{"formula": "a-In–Ga–Zn–O with cation ratio In:Ga:Zn = 3:1:2", "case": "In atom (with a share of the trapped electrons; neighbours O at 2.15, 2.17, 2.23 and 2.23 Å; nearest metal In at 2.78 Å; 4.21 Å from the defect) at interstitial H (charge -1; as a hydroxyl; nearest metals Ga at 2.3 Å, Zn at 2.5 Å, In at 2.6 Å, In at 2.8 Å and Zn at 2.8 Å)", "xc": "DFT-r2SCAN", "remark": "not checked against measurements; a learned potential made the glass; it may ionize in a larger cell; metals trap two of the electrons, and in HSE06 such forms are almost never as stable as charge +1; without the cell's charged background, about 0.2 eV higher per unit of positive charge; with the core hole its sign may differ", "In 1s binding energy shift without final-state effects, relative to the In average in the defect-free film [eV]": 0.10, "initial-state In 1s core-level binding energy shift relative to the same atom in the defect-free structure [eV]": -0.15}
{"formula": "a-In–Ga–Zn–O with cation ratio In:Ga:Zn = 2:3:1", "case": "In atom (bonded to 5 O; 2.52 Å from the defect) at interstitial H (charge +1; as a hydroxyl; nearest metals In at 2.5 Å, In at 2.6 Å, In at 2.8 Å, In at 2.9 Å and Ga at 3.1 Å)", "xc": "DFT-r2SCAN", "remark": "not checked against measurements; a learned potential made the glass; without the cell's charged background, about 0.2 eV higher per unit of positive charge; with the core hole its sign may differ", "In 1s binding energy shift without final-state effects, relative to the In average in the defect-free film [eV]": 0.44, "initial-state In 1s core-level binding energy shift relative to the same atom in the defect-free structure [eV]": 0.32}
{"formula": "amorphous oxide of In and Zn in the atomic ratio 5:1", "case": "In atom (bonded to 5 O; 3.51 Å from the defect) at an O vacancy holding two H (charge 0; as two H on metals; the missing O was bonded to 2 In and 1 Zn; nearest metals Zn at 2.0 Å, In at 2.2 Å, In at 2.5 Å, Zn at 2.7 Å and In at 3.5 Å)", "xc": "DFT-r2SCAN", "remark": "not checked against measurements; a learned potential made the glass; includes a lasting rearrangement of the glass; with the core hole its sign may differ", "In 1s binding energy shift without final-state effects, relative to the In average in the defect-free film [eV]": 0.15, "initial-state In 1s core-level binding energy shift relative to the same atom in the defect-free structure [eV]": 0.14}
{"formula": "a-In–Ga–Zn–O with cation ratio In:Ga:Zn = 5:1:6", "case": "In atom (bonded to 6 O; 3.98 Å from the defect) at an O vacancy (charge 0; the missing O was bonded to 4 Zn; nearest metals Zn at 1.6 Å, Zn at 1.6 Å, Zn at 1.7 Å, Zn at 2.1 Å and Ga at 3.5 Å)", "xc": "DFT-r2SCAN", "remark": "not checked against measurements; a learned potential made the glass; with the core hole its sign may differ", "In 1s binding energy shift without final-state effects, relative to the In average in the defect-free film [eV]": -0.47, "initial-state In 1s core-level binding energy shift relative to the same atom in the defect-free structure [eV]": 0.10}
{"formula": "amorphous oxide of In and Ga in the atomic ratio 1:2", "case": "In atom (with a share of the trapped electrons; neighbours O at 2.13, 2.15, 2.16 and 2.18 Å; nearest metal Ga at 2.55 Å; 2.09 Å from the defect) at an O vacancy (charge 0; the missing O was bonded to 2 In and 1 Ga; nearest metals Ga at 1.4 Å, In at 2.1 Å, In at 2.5 Å, Ga at 2.9 Å and Ga at 3.3 Å)", "xc": "DFT-r2SCAN", "remark": "not checked against measurements; a learned potential made the glass; with the core hole its sign may differ", "In 1s binding energy shift without final-state effects, relative to the In average in the defect-free film [eV]": -0.41, "initial-state In 1s core-level binding energy shift relative to the same atom in the defect-free structure [eV]": 0.04}
{"formula": "a-In2O3", "case": "In atom (bonded to 5 O; to 6 O without the defect; 2.20 Å from the defect) at an O vacancy (charge +2; the missing O was bonded to 3 In; nearest metals In at 2.1 Å, In at 2.2 Å, In at 2.4 Å, In at 2.8 Å and In at 3.3 Å)", "xc": "DFT-r2SCAN", "remark": "not checked against measurements; a learned potential made the glass; without the cell's charged background, about 0.2 eV higher per unit of positive charge; with the core hole its sign may differ", "In 1s binding energy shift without final-state effects, relative to the In average in the defect-free film [eV]": -0.09, "initial-state In 1s core-level binding energy shift relative to the same atom in the defect-free structure [eV]": 0.48}
{"formula": "amorphous oxide of In and Ga in the atomic ratio 3:1", "case": "In atom (with a share of the trapped electrons; neighbours O at 2.13, 2.16, 2.22 and 2.23 Å; nearest metal Ga at 2.68 Å; 1.6 Å from the defect) at an O vacancy (charge 0; the missing O was bonded to 2 In and 1 Ga; nearest metals In at 1.6 Å, Ga at 1.6 Å, In at 2.3 Å, In at 3.2 Å and Ga at 3.5 Å)", "xc": "DFT-r2SCAN", "remark": "not checked against measurements; a learned potential made the glass; with the core hole its sign may differ", "In 1s binding energy shift without final-state effects, relative to the In average in the defect-free film [eV]": 0.60, "initial-state In 1s core-level binding energy shift relative to the same atom in the defect-free structure [eV]": 0.44}
{"formula": "amorphous oxide of In and Ga in the atomic ratio 1:1", "case": "In atom (bonded to 6 O; 3.92 Å from the defect) at interstitial H (charge -1; as H on metal; nearest metals Ga at 1.5 Å, Ga at 1.7 Å, Ga at 2.9 Å, In at 3.0 Å and In at 3.3 Å)", "xc": "DFT-r2SCAN", "remark": "not checked against measurements; a learned potential made the glass; usually not the lowest form at this charge; without the cell's charged background, about 0.2 eV higher per unit of positive charge; with the core hole its sign may differ", "In 1s binding energy shift without final-state effects, relative to the In average in the defect-free film [eV]": -0.56, "initial-state In 1s core-level binding energy shift relative to the same atom in the defect-free structure [eV]": 0.05}
{"formula": "a-In–Ga–Zn–O with cation ratio In:Ga:Zn = 1:4:1", "case": "In atom (with a share of the trapped electrons; neighbours O at 2.15, 2.16, 2.23 and 2.32 Å; nearest metal Ga at 2.97 Å; 1.83 Å from the defect) at an O vacancy (charge 0; the missing O was bonded to 1 In and 2 Ga; nearest metals Ga at 1.8 Å, In at 1.8 Å, Ga at 2.6 Å, Ga at 3.3 Å and Ga at 3.3 Å)", "xc": "DFT-r2SCAN", "remark": "not checked against measurements; a learned potential made the glass; with the core hole its sign may differ", "In 1s binding energy shift without final-state effects, relative to the In average in the defect-free film [eV]": 0.07, "initial-state In 1s core-level binding energy shift relative to the same atom in the defect-free structure [eV]": 0.11}
{"formula": "a-In–Ga–Zn–O with cation ratio In:Ga:Zn = 5:1:3", "case": "In atom (bonded to 6 O; 3.95 Å from the defect) at an O vacancy holding one H (charge +1; as H on metal; the missing O was bonded to 2 In and 2 Zn; nearest metals Zn at 1.8 Å, In at 2.2 Å, In at 2.2 Å, Zn at 2.9 Å and Zn at 3.5 Å)", "xc": "DFT-r2SCAN", "remark": "not checked against measurements; a learned potential made the glass; without the cell's charged background, about 0.2 eV higher per unit of positive charge; with the core hole its sign may differ", "In 1s binding energy shift without final-state effects, relative to the In average in the defect-free film [eV]": -0.07, "initial-state In 1s core-level binding energy shift relative to the same atom in the defect-free structure [eV]": -0.04}
{"formula": "a-In–Ga–Zn–O with cation ratio In:Ga:Zn = 3:1:1", "case": "In atom (bonded to 6 O; 2.58 Å from the defect) at interstitial H (charge +1; as a hydroxyl; nearest metals In at 2.6 Å, In at 2.6 Å, In at 2.6 Å, Ga at 2.7 Å and In at 2.8 Å)", "xc": "DFT-r2SCAN", "remark": "not checked against measurements; a learned potential made the glass; includes a lasting rearrangement of the glass; without the cell's charged background, about 0.2 eV higher per unit of positive charge; with the core hole its sign may differ", "In 1s binding energy shift without final-state effects, relative to the In average in the defect-free film [eV]": -0.09, "initial-state In 1s core-level binding energy shift relative to the same atom in the defect-free structure [eV]": 0.18}
{"formula": "a-In–Ga–Zn–O with cation ratio In:Ga:Zn = 4:1:1", "case": "In atom (bonded to 5 O; 3.25 Å from the defect) at interstitial H (charge +1; as a hydroxyl; nearest metals Zn at 2.5 Å, In at 2.6 Å, In at 2.6 Å, In at 3.3 Å and Zn at 3.4 Å)", "xc": "DFT-r2SCAN", "remark": "not checked against measurements; a learned potential made the glass; without the cell's charged background, about 0.2 eV higher per unit of positive charge; with the core hole its sign may differ", "In 1s binding energy shift without final-state effects, relative to the In average in the defect-free film [eV]": 0.05, "initial-state In 1s core-level binding energy shift relative to the same atom in the defect-free structure [eV]": 0.02}
{"formula": "amorphous In-Zn oxide (In:Zn = 2:1)", "case": "In atom (bonded to 5 O; 3.14 Å from the defect) at interstitial H (charge -1; as a hydroxyl; nearest metals Zn at 2.4 Å, In at 2.8 Å, In at 2.9 Å, In at 3.0 Å and In at 3.1 Å)", "xc": "DFT-r2SCAN", "remark": "not checked against measurements; a learned potential made the glass; metals trap two of the electrons, and in HSE06 such forms are almost never as stable as charge +1; without the cell's charged background, about 0.2 eV higher per unit of positive charge; with the core hole its sign may differ", "In 1s binding energy shift without final-state effects, relative to the In average in the defect-free film [eV]": 0.22, "initial-state In 1s core-level binding energy shift relative to the same atom in the defect-free structure [eV]": -0.23}
{"formula": "amorphous oxide of In and Ga in the atomic ratio 2:1", "case": "In atom (with a share of the trapped electrons; neighbours O at 2.08, 2.11, 2.50 and 2.56 Å; nearest metal In at 2.97 Å; 1.64 Å from the defect) at an O vacancy (charge 0; the missing O was bonded to 4 In; nearest metals In at 1.6 Å, In at 2.2 Å, In at 2.2 Å, In at 2.6 Å and In at 3.6 Å)", "xc": "DFT-r2SCAN", "remark": "not checked against measurements; a learned potential made the glass; with the core hole its sign may differ", "In 1s binding energy shift without final-state effects, relative to the In average in the defect-free film [eV]": 0.50, "initial-state In 1s core-level binding energy shift relative to the same atom in the defect-free structure [eV]": 0.46}
{"formula": "amorphous In-Zn oxide (In:Zn = 1:1)", "case": "In atom (neighbours O at 2.13, 2.14, 2.15, 2.15, 2.27 and 2.51 Å; nearest metal In at 3.24 Å; 2.68 Å from the defect) at interstitial H (charge +1; as a hydroxyl; nearest metals In at 2.6 Å, In at 2.7 Å, In at 2.7 Å, In at 2.8 Å and In at 2.9 Å)", "xc": "DFT-r2SCAN", "remark": "not checked against measurements; a learned potential made the glass; without the cell's charged background, about 0.2 eV higher per unit of positive charge; with the core hole its sign may differ", "In 1s binding energy shift without final-state effects, relative to the In average in the defect-free film [eV]": 0.42, "initial-state In 1s core-level binding energy shift relative to the same atom in the defect-free structure [eV]": 0.29}
{"formula": "amorphous oxide of In and Zn in the atomic ratio 1:3", "case": "In atom (bonded to 5 O; 3.65 Å from the defect) at an O vacancy (charge +2; the missing O was bonded to 1 In and 4 Zn; nearest metals Zn at 2.0 Å, Zn at 2.1 Å, Zn at 2.3 Å, In at 2.4 Å and Zn at 3.0 Å)", "xc": "DFT-r2SCAN", "remark": "not checked against measurements; a learned potential made the glass; includes a lasting rearrangement of the glass; without the cell's charged background, about 0.2 eV higher per unit of positive charge; with the core hole its sign may differ", "In 1s binding energy shift without final-state effects, relative to the In average in the defect-free film [eV]": 0.01, "initial-state In 1s core-level binding energy shift relative to the same atom in the defect-free structure [eV]": -0.36}